r²SCAN+rVV10 gives the reaction Zr-O + H2 → Zr-H + H-O of one molecule with one Zr-O bond in Zr2Al2O7 in non-crystalline form (at one 2.12 Å bond picked for a low transition state, with the attacked Zr bonded to 6 O, and the leaving O to 2 Al and 1 Zr at angles of 108° and 130° to the bond, in the product) (remark: a learned potential made the glass; other bonds change too; the attacked bond doesn't fully break) a q_Bader(attacked Zr) of 2.63 e, a Bader charge of the leaving oxygen of -1.48 e, a Bader charge of the molecule's attacking hydrogen of -0.60 e and a q_Bader(transferred H) of 0.61 e. r²SCAN+rVV10 predicts that the reaction Zr-O + H2S → Zr-SH + H-O of one molecule with one Zr-O bond in amorphous ZrO2 (at one 1.96 Å bond picked for a low product, with the attacked Zr bonded to 6 O, and the leaving O to 2 Zr at an angle of 146° to the bond, in the product) (remark: a learned potential made the glass; other bonds change too) has a q_Bader(attacked Zr) of 2.60 e, a Bader charge of the leaving oxygen of -1.36 e, a Bader charge on the S atom of the molecule of -0.61 e and a q_Bader(transferred H) of 0.64 e. r²SCAN+rVV10 gives the reaction Zr-O + NH3 → Zr-NH2 + H-O of one molecule with one Zr-O bond in ZrSiO4 in non-crystalline form (at one 1.99 Å bond picked as typical, with the attacked Zr bonded to 6 O, and the leaving O to 3 Zr at angles of 107° and 119° to the bond, in the product) (remark: a learned potential made the glass; other bonds change too; the attacked bond doesn't fully break) a q_Bader(attacked Zr) of 2.66 e, a Bader charge of the leaving oxygen of -1.36 e, a Bader charge on the N atom of the molecule of -1.41 e and a q_Bader(transferred H) of 0.64 e.